Simulation summary

Within DFT (r2SCAN), beryllium (Be) [P6_3/mmc] (pure shear stress on the (0001) plane in the [1-100] direction) is found to have a stiffness of the softest long-wavelength acoustic wave (at 12.2% shear strain) of 45.3 GPa.

Within r²SCAN+rVV10, layered hexagonal AlN alloyed with Mg and Ta (25% and 12.5% of the cation sublattice, respectively), flat layers imposed (on a wurtzite-phase (0001) template at -3% epitaxial strain, single quasirandom Al30Mg12Ta6N48 supercell) (remark: not checked against measurements) is found to have an energy relative to the wurtzite film of 456.4 meV per formula unit.

CH3CH_ads → CH3C_ads + H_ads on aluminum-terminated NiAl(100) was studied in rev-vdW-DF2, where its C-H distance in the transition state (breaking bond) equals 1.82 Å, its magnitude of the transition state's imaginary frequency (rigid slab) equals 913 cm-1, its net Bader charge on the adsorbate in the transition state equals -1.92 e and its zero-point correction to the forward barrier equals -0.20 eV.

CH2 adsorbate on Ru(0001) predosed with 1.3 dmbd per square nanometre (1.59 nm² cell, dmbd: 2,3-dimethylbutadiene) was studied in optB88-vdW//rev-vdW-DF2 (remark: the same calculation in rev-vdW-DF2 missed its lab check on clean surfaces), where its formation energy (against CH4(g) and H2(g)) equals 0.62 eV.

An O atom (bonded to 2 In and 1 Ga; 2.88 Å from the defect) at an O vacancy holding one H (charge -1; as H on metal; the missing O was bonded to 1 In, 1 Ga and 1 Zn; nearest metals Zn at 1.9 Å, Ga at 1.9 Å, In at 2.2 Å, Ga at 3.2 Å and In at 3.7 Å) in amorphous multicomponent oxide with In, Ga and Zn cations in a mole ratio of 3:2:1 was studied in LAK on r²SCAN geometries (remark: such values missed their lab check; a learned potential made the glass; metals trap two of the electrons, and in HSE06 such forms are almost never as stable as charge +1), where its quadrupole coupling C_Q of ¹⁷O equals 5.26 MHz.

Within r²SCAN on r²SCAN+rVV10 geometries, an unsupported ultrathin film of rutile-phase TiO2 (P42/mnm) consisting of 6 cation planes parallel to (110) (2×1 cell, bare, 1 Ca_Ti + 1 V_O per 38 Å² cell, dopants in the second cation layer) (remark: not checked against measurements; includes a move of the O vacancy to the surface) is found to have a solution energy (taking up rock-salt CaO and giving off rutile TiO2) of 1.519 eV per Ca and a change on doping in the vacuum-level step (face near the dopants minus far face) of -0.30 eV.

Within rev-vdW-DF2//r²SCAN+rVV10, the etch step (*O)SiCl3 + Cl2(g) → *OCl + SiCl4(g) (Cl2 breaking the last Si-O back bond; once the site has reacted with 2 HCl) on low-cristobalite SiO2(101) carrying 4.9 single silanol (≡Si–OH) sites per nm² (lateral cell size: 1.63 nm²) (remark: not checked against measurements) is found to have an adsorption energy before reaction (negative if bound) of -0.28 eV, a reaction energy (from the separated reactants to the separated products) of 1.36 eV, a reaction energy (from the separated reactants to the adsorbed products, before desorption) of 1.02 eV and a desorption energy of the gaseous product of 0.34 eV.

The etch step (*N)2(*NH)HfF + HCl(g) → (*N)2HfClF···*NH2 (HCl adding across the Hf-N back bond (to *NH); Hf in place of the reacting Si atom; the site also has a dative bond to *NH) on β-Si3N4(0001) with 6.0 NH2 and 6.0 NH per nm² (1.50 nm² cell) was studied in r²SCAN+rVV10 (remark: charges from the smooth valence density), where its total Bader charge of the atoms that came from the gas (after the step, with any gaseous product gone) equals -0.24 e.

Randomly distributed substitutional Ta on Al sites in copper dialuminide (CuAl2) [I4/mcm] (4% of Al sites, equivalent to 2.9 per 100 total lattice sites) was studied in DFT-PBEsol, where its density equals 5.00 g/cm³ and its volume change from the perfect crystal with as many sites (uncertain by 0.5 points or more) equals -0.1 %.

Within PBEsol on HSE06 geometries, an Au_i center in 4H-silicon carbide (4H polytype, charge 0, spin 1/2, about C1 symmetry, nucleus: Si with 2 C at 1.79 to 1.83 Å, 1 Au at 2.15 Å and 2 Si at 2.45 to 2.49 Å, with the most spin) (remark: this charge is never the stable one; the isotropic part lacks core polarization) is found to have an isotropic ²⁹Si hyperfine coupling a of -363 MHz and an axial ²⁹Si hyperfine coupling b (A∥ = a + 2b) of -42.4 MHz.

Within RPBE on r²SCAN+rVV10 geometries, a shorted capacitor of polar (Pca21) Hf0.5Zr0.5O2 (001) between Mo(110) electrodes (8 cation planes thick, ordered alloy, bcc Mo strained to fit the film, abrupt single-domain model, polarization counted from cubic fluorite, with Nb in place of all the outermost cations and 1/2 O added for each outermost cation at its top interface, at the bottom electrode) (remark: the same calculation in r2SCAN+rVV10 missed its lab check; includes any change in the interface's bonding) is found to have a change in the electron barrier on polarization switching (pointing away from the electrode minus toward it) of 0.09 eV.

Within DFT (r2SCAN), AlAs:O (F-43m, N_O = 6.8×10²⁰ cm⁻³, 3.12% of As sites) (ordered neutral dopants, r2SCAN lattice parameters of the pristine host, site symmetry 3m, spin-orbit coupling neglected) (remark: not checked against measurements; other states lie between the host-like edges) is found to have a computed change in the band gap on doping (between the host-like band edges) of 0.086 eV.

A surface O atom (bonded to Zn, and to Hf of the adsorbate; accepting an H bond from O; 0.6 Å above the adsorbate-free surface's top heavy atom) beside intact adsorbed HfCl4 on hydroxylated wurtzite ZnO(0001) (5.6 bridging OH/nm²) (coverage = 0.92/nm2) was studied in HSE06 ΔSCF on r²SCAN+rVV10 geometries (remark: its lab check passed, but had no case like this; the slab has an unscreened polarization field; the slab's own field lowers the top's lines by roughly 0.2 eV against the substrate's; a bond of the surface opens), where its core-level O 1s binding energy (from the vacuum level of the adsorbate-free surface, calibrated to one measured line) equals 533.28 eV and its core-level O 1s binding-energy shift (relative to the substrate's own line) equals 0.16 eV.

C_i diffusion in molybdenum phosphide (MoP) [P-6m2] (highest-lying saddle configuration for diffusion in 3D, carbon neighboured by 1 P and 1 Mo, host phosphorus dislodged from lattice sites) was studied in DFT (r2SCAN), where its Bader charge of C equals -1.53 e and its Bader volume of C equals 10.6 Å³.

Within LAK on r²SCAN geometries, an O atom (bonded to 3 Ga at 1.88 to 1.92 Å) in amorphous GaZnO_x (Ga/Zn = 5/1) (pristine, quenched model 6) (remark: such values missed their lab check; a learned potential made the glass) is found to have a quadrupole coupling C_Q of ¹⁷O of 6.17 MHz.

An In atom (bonded to 5 O; to 6 O without the defect; 2.12 Å from the defect) at an O vacancy with one H 2.1 Å away (charge -1; as H on metal; the missing O was bonded to 3 In and 1 Zn; the metals nearest to the vacant site are Zn at 1.7 Å, In at 1.7 Å, In at 2.1 Å, In at 2.6 Å and Zn at 3.6 Å) in amorphous In-Ga-Zn oxide (In:Ga:Zn = 2:1:2) was studied in LAK on r²SCAN geometries (remark: such values missed their lab check, which had only other elements; a learned potential made the glass; it may ionize in a larger cell; metals trap two of the electrons, and in HSE06 such forms are almost never as stable as charge +1), where its quadrupole coupling C_Q of ¹¹⁵In equals 188 MHz.